Calculated properties

* La4NiTe3 [Cmmm]: r2SCAN+rVV10 permittivity at 633 nm (ε1) 3.9, permittivity at 633 nm (ε2) 7.6
* Y$_3$Sb$_2$Se [Immm, No. 71]: r2SCAN+rVV10 permittivity at 633 nm (ε1) 8.8, permittivity at 633 nm (ε2) 6.1